First-principles data

Mg2CuAu4 (I4/mmm) by PET-OMat-S (machine-learned potential) → ΔEf -0.35 eV per atom
YCdCu (I4mm) by hybrid DFT (HSE06) → ΔEf -0.20 eV per atom